Simulation summary

[r2SCAN+rVV10] Mg₃O₅H₄ (space group P-3m1): mean Bader basin volume (Mg) = 4.6 Å³, mean Bader basin volume (O) = 15.1 Å³, mean Bader basin volume (H) = 2.1 Å³
[r2SCAN] Y4As3S (space group I4/mmm): band centre from the Fermi level (filled shells, S 3p) = -4.96 eV
[r2SCAN] PdNdP (space group P6₃/mmc): electrons per atom (filled shells, Nd 5d) = 2.0, band centre from the Fermi level (filled shells, Nd 5d) = -3.21 eV, electrons per atom (filled shells, Pd 4d) = 9.3, band centre from the Fermi level (filled shells, Pd 4d) = -3.85 eV, electrons per atom (filled shells, P 3p) = 3.9, band centre from the Fermi level (filled shells, P 3p) = -3.62 eV
[r2SCAN] InZn₂Sc₂ (space group P4/mbm): interband ε2 (3 eV) = 11, interband ε2 (5 eV) = 9.2
[r2SCAN+rVV10] Y₂PoSe₂ (space group Immm): volume = 32.6 Å³/atom
[r2SCAN] V₃Nb₃Li₄Sb₂O₁₆ (space group Cm), 121Sb Mössbauer spectroscopy: mean isomer shift against InSb = -7.47 mm/s
[r2SCAN] GaInCu (space group P4₂/mmc): width of hyperbolic range = 0.00 eV, mean interband ε2 from 800 to 2500 nm = 26
[r2SCAN] Mg₅La₃ (space group Cmmm): width of hyperbolic range = 0.00 eV, mean interband ε2 from 800 to 2500 nm = 40
[HSE06] Pu₂ScLiO₈ (space group Cmmm): calculated band gap = 2.33 eV
[r2SCAN] MnNbZr (space group Imma): log moment slope with log volume = 1.38, hydrostatic bulk modulus = 114 GPa
[r2SCAN] NiLaSiH (space group P4/nmm): mean Bader charge (La) = 1.64 e, mean Bader charge (Ni) = -0.60 e, mean Bader charge (Si) = -0.35 e, mean Bader charge (H) = -0.70 e
[r2SCAN+U shifted to the HSE06 gap] ferric borate (FeBO₃) (space group P2₁/c): onset of direct absorption at 1 per μm = 3.86 eV, calculated onset above band gap = 0.05 eV, onset of direct absorption at 10 per μm = 3.96 eV, direct absorption at 589 nm = 0.00 per μm, efficiency of an ideal solar cell 0.5 μm thick by direct absorption = 0.2 %